Calculated properties

SrFeRuO$_6$ (space group P$\bar{3}$1m) by SevenNet-0 (machine-learned potential) -> bulk modulus 57 GPa
Y$_2$ScAlN$_4$ (space group I$\bar{4}$m2) by DFT-HSE06 -> absorption edge at α = 10 μm⁻¹ 2.324 eV, optical reflectivity at a wavelength of 589 nm 27.13 %, refractive index at a wavelength of 589 nm 3.160, optical extinction coefficient at a wavelength of 589 nm 0.203, refractive index at a wavelength of 193 nm 2.588, optical extinction coefficient at a wavelength of 193 nm 1.302
MnCu5Al (space group P4/mmm), on the lattice of MnAu5Al by DFT-HSE06 -> calculated energy band gap 0.00 eV
BaSrRhPb (space group R3m) by PET-OMat-S (machine-learned potential) -> bulk modulus 23 GPa
Pt$_6$Cu$_8$SnPb (space group P$\bar{1}$), (001) in-plane biaxial strain of -1% by DFT-PBEsol -> average volume per atom 14.0 A^3/atom
cubic double perovskite Sr$_2$CrTaO$_6$, ferromagnetic order by r2SCAN0 -> calculated energy band gap 5.15 eV
MnPd$_2$Al$_4$ (space group R$\bar{3}$m), in the unit cell of MnNi$_2$Al$_4$ by DFT-r2SCAN -> electronic DOS in a window of about ±0.2 eV centered on the Fermi energy 0.459 states/eV per atom, electron spin polarization in an energy window around E$_F$ -50.37 %, largest atomic spin magnetic moment 3.023 μ_B
cesium lead bromide (space group Cmcm), ε_[100] = +2%, uniaxial by DFT-PBEsol -> strain energy E$_s$ 0.921 meV atom⁻¹, uniaxial tensile stress (negative in compression) 0.405 GPa
Ti$_2$CuAl$_2$ (space group R3m), ε_[0001] = -1%, uniaxial by EAM (force field) -> strain energy E$_s$ 0.535 meV atom⁻¹, uniaxial tensile stress (negative in compression) -1.056 GPa
Au4AgGa (space group Cmmm), on the lattice of Au4CuGa by MACE-MPA-0 (machine-learned potential) -> isotropic shear modulus μ (Hill approximation) 18.73 GPa, VRH-averaged elastic modulus E 54.11 GPa, Poisson's ratio (Hill) 0.445, longitudinal sound speed in the polycrystalline material 3.429 km s⁻¹, speed of sound (shear waves, polycrystal) 1.082 km s⁻¹, Debye temperature Θ$_D$ from the average sound velocity 143.5 K
cesium hexafluoroiodate(V) (space group R$\bar{3}$m) by DFT (LDA) -> electron effective mass 1.20 m_e
InGa$_3$Al$_3$P$_7$ (space group R3m) by DFT-PBEsol -> stiffness matrix element C33 164.6 GPa, stiffness matrix element C44 40.13 GPa, Poisson's ratio (Hill) 0.266, estimated Vickers hardness (empirical correlation) 6.907 GPa, longitudinal sound speed in the polycrystalline material 6.386 km s⁻¹, speed of sound (shear waves, polycrystal) 3.607 km s⁻¹
B2 calcium oxide, under an applied pressure of 6 GPa by SCAN+rVV10 -> directionally averaged hole effective mass (harmonic mean) 0.709 m_e
CuSiP$_2$ (space group I$\bar{4}$2d), ε_[100] = -1.2%, uniaxial by DFT-r2SCAN -> electronic DOS in a window of about ±0.2 eV centered on the Fermi energy 0.535 states/eV per atom, strain energy E$_s$ -0.054 meV atom⁻¹, uniaxial tensile stress (negative in compression) 0.019 GPa
β-zinc pyrovanadate (space group C2/m), (001) in-plane biaxial strain of -3% by DFT-PBEsol (remark: doubtful: it relaxed to a cell whose proportions differ from the given one's by over 8%) -> electron effective mass 1.30 m_e
Sr3Ge2O7 (space group I4/mmm), +1.5% uniaxial strain along [110] by DFT-PBEsol -> directionally averaged hole effective mass (harmonic mean) 1.365 m_e, strain energy E$_s$ 1.919 meV atom⁻¹, uniaxial tensile stress (negative in compression) 3.583 GPa
MnTa$_2$Se$_4$ (space group C2/m) by PET-OMat-S (machine-learned potential) (remark: without LO-TO splitting) -> highest-frequency Γ mode without LO–TO splitting 253 cm⁻¹
C$_5$H$_4$N$_2$O$_2$ (space group P2$_1$/m) by optB88-vdW -> calculated minimum direct band gap 2.846 eV
C$_4$H$_{14}$Br$_2$CoN$_2$O$_6$ (space group P2$_1$/c) by PBEsol+DMFT -> maximum long-time d-shell magnetic moment in the paramagnetic phase 2.866 μ_B, maximum instantaneous local moment of a d shell 2.889 μ_B
GdPdSn (space group P-62m) by DFT (LDA) -> calculated energy band gap 0.00 eV
CsNaBr$_2$ (space group P4/nmm), (001) in-plane biaxial strain of +0.75% by DFT-PBEsol -> electron effective mass 0.35 m_e
BaSrLi$_2$P$_2$ (space group P$\bar{3}$m1) by MS-PBEl -> average volume per atom 24.2 A^3/atom
Mg$_2$AsBiO$_6$ (space group R3) by HSEsol -> calculated energy band gap 3.82 eV
Ti$_2$PtS$_6$ (space group P$\bar{3}$m1) by rev-vdW-DF2 -> stiffness matrix element C33 37.57 GPa, stiffness matrix element C44 18.40 GPa, Poisson's ratio (Hill) 0.212